According to GGA-PBEsol, the (110) surface of B2 NiMn (space group Pm-3m) (6.1 Å film) has a net moment of 2.18 μB/atom.

At the GGA-PBE level, the (110) MnNi2Si surface (space group Fm-3m, #225) (thickness t = 4.0 Å) shows a net moment of 1.14 μB/atom.

According to GGA-PBEsol, the (010) surface of FeCoB (space group Ima2) (7.5 Å film) has a net moment of 1.03 μB/atom.

According to GGA-PBEsol, Na2RuO3 (space group C2/m, #12) has a net moment of 0.33 μB/atom.

According to vdW-DF2, the (11-20) CoPdNi surface (space group P3m1, #156) (thickness t = 5.2 Å) has a net moment of 0.97 μB/atom.

According to vdW-DF, Hf2VSe6 (space group C2/m) has a net moment of 0.13 μB/atom.

According to GGA-PBE, a (111) film of Au (about 12 Å thick, with Ni for the outermost Au) has a net moment of 0.27 μB/atom.

According to GGA-PBEsol, the (001) Pd2Ni3 surface (space group C2/m, #12) (thickness t = 16.4 Å) has a net moment of 0.57 μB/atom.

At the GGA-PBE level, L10-ordered MnGa shows a net moment of 1.16 μB/atom.

According to DFT-LDA, the (110) RuCo3Ni2 surface (space group Pmmm, #47) (thickness t = 8.1 Å) has a net moment of 0.92 μB/atom.

According to GGA-PBEsol, TiAl3O6 (space group R3, #146) has a net moment of 0.10 μB/atom.

According to GGA-PBEsol, the (010) VNbO4 surface (space group P21/c, #14) (thickness t = 7.1 Å) has a net moment of 0.27 μB/atom.